LaMnRuP₂ (I4̄m2) / DFT-r2SCAN / E_form -1.06 eV per atom
aluminium oxide (Al₂O₃) (C2/m) / DFT-r2SCAN / single-crystal elastic constant C11 413 GPa / single-crystal elastic constant C12 133 GPa / single-crystal elastic constant C13 103 GPa / single-crystal elastic constant C22 438 GPa / single-crystal elastic constant C23 101 GPa / single-crystal elastic constant C33 415 GPa
Ru₅Rh₃ (Pmm2) / DFT-r2SCAN / CIE 1976 lightness 88 / redness (a*) -1 / colour coordinate b* 0.00 / CIELAB chroma 1
RbLaGeSe4 (P21) / r²SCAN+rVV10 shifted to the HSE06 gap / calculated blueshift of the absorption onset from the bandgap 0.23 eV / photon energy at which the direct absorption coefficient reaches 10 μm⁻¹ 3.43 eV / direct-transition absorption coefficient α(589 nm) 0.00 per μm / ideal PCE at 0.5 μm absorber thickness (direct transitions only) 7.5 %
barium hexaboride (BaB₆) (Pm3̄m) / DFT-r2SCAN / interband part of Im ε(ω) at a photon energy of 0.5 eV 0.00 / interband part of Im ε(ω) at a photon energy of 0.75 eV 0.01 / interband part of Im ε(ω) at a photon energy of 1 eV 0.03 / interband part of Im ε(ω) at a photon energy of 1.25 eV 0.05 / interband part of Im ε(ω) at a photon energy of 1.5 eV 0.10 / interband part of Im ε(ω) at a photon energy of 2 eV 3.2
tyrrellite (CuCo₂Se₄) / DFT-r2SCAN / E_form -0.36 eV per atom
Ag₃Hf₂F₁₄ (P1̄) / DFT-r2SCAN / bulk modulus B0 38 GPa
Dy₄Ir₇Ge₆ (Im3̄m) / DFT-r2SCAN / average Bader volume per Dy atom 14.3 Å^3 / average Bader volume per Ir atom 19.9 Å^3 / average Bader volume per Ge atom 15.7 Å^3
Y₆SiP₂Te₃ (C2/m) / r²SCAN+rVV10 / single-crystal elastic constant C44 76.3 GPa / single-crystal elastic constant C55 43.9 GPa / single-crystal elastic constant C66 37.6 GPa / single-crystal elastic constant C15 18.3 GPa / single-crystal elastic constant C25 -10.2 GPa / single-crystal elastic constant C35 -7.8 GPa
Nb₃Mn₂Co₇ (R3̄m) / DFT-r2SCAN / magnetic polarization J 1.11 T / Fermi-level spin polarization -13 %
SmZn₅ (P6/mmm) / DFT-r2SCAN / avg. Bader charge (Sm) 1.46 e / avg. Bader charge (Zn) -0.29 e
Y₂Zr₂₄O₅₁ (Pmm2) / DFT-r2SCAN / n(Y 4d) per atom summed over filled states 1.2 / centroid of the occupied Y 4d PDOS (E_VBM = 0) -2.73 eV / n(Zr 4d) per atom summed over filled states 1.7 / centroid of the occupied Zr 4d PDOS (E_VBM = 0) -3.29 eV / n(O 2p) per atom summed over filled states 4.9 / centroid of the occupied O 2p PDOS (E_VBM = 0) -2.27 eV
La3YSn12 (P4/mmm) / DFT-r2SCAN / volume-normalized absorption cross section of a small nanosphere in water (400–700 nm) 13 μm²/μm³ / volume-normalized absorption cross section of a small nanosphere in water (700–1350 nm) 2.9 μm²/μm³
Zr₇As₂P₂ (Imm2) / DFT-r2SCAN / principal EFG component Vzz at the P site 2.59 ×10²¹ V/m² / ηQ(P) 0.86
C₆H₈MnN₁₀O₂ (Aea2) / r²SCAN+rVV10 / n(Mn 3d) per atom summed over filled states 5.2 / centroid of the occupied Mn 3d PDOS (E_VBM = 0) -1.82 eV / n(C 2p) per atom summed over filled states 2.2 / centroid of the occupied C 2p PDOS (E_VBM = 0) -6.43 eV / n(O 2p) per atom summed over filled states 4.7 / centroid of the occupied O 2p PDOS (E_VBM = 0) -5.11 eV
Fe₂AlSi (Pm3̄m) / DFT-r2SCAN / principal EFG component Vzz at the Fe site 0.20 ×10²¹ V/m² / ηQ(Fe) 0.00